tetragonal Mn1 Ni6 Sn1 (P4/mmm), 1/1 superlattice / PBEsol / electronic DOS in a window of about ±0.4 eV centered on the Fermi energy: 1.041 states/eV per atom / spin polarization near EF: 10.17 % / maximum local spin moment: 3.080 Bohr magnetons / MCA energy (positive for easy-axis anisotropy): 0.026 meV/atom / Ku: 0.353 MJ/m³ / orbital contribution to the magnetic moment of the most magnetic element: 0.018 Bohr magnetons
tetragonal Ag1 Au1 Cu1 I4 (I-4) / WC / electronic DOS in a window of about ±0.4 eV centered on the Fermi energy: 0.674 states/eV per atom
rhombohedral Cu1 Ga2 Hf4 Zn1 (R-3m) / r²SCAN / electronic DOS in a window of about ±0.4 eV centered on the Fermi energy: 0.553 states/eV per atom
hexagonal Ag1 Cu1 In2 (P-6m2) / HSE06 / electronic DOS in a window of about ±0.4 eV centered on the Fermi energy: 0.285 states/eV per atom
orthorhombic Ag5 Au5 Pt2 (Pmmm), 1/1 superlattice / r²SCAN / electronic DOS in a window of about ±0.4 eV centered on the Fermi energy: 0.343 states/eV per atom
Ba2RuNbO6 (Fm-3m) / OFR2 / electronic DOS in a window of about ±0.4 eV centered on the Fermi energy: 0.318 states/eV per atom / spin polarization near EF: -57.03 % / maximum local spin moment: 0.752 Bohr magnetons
MoNi3 (P63/mmc) / r2SCAN+rVV10 / electronic DOS in a window of about ±0.4 eV centered on the Fermi energy: 1.020 states/eV per atom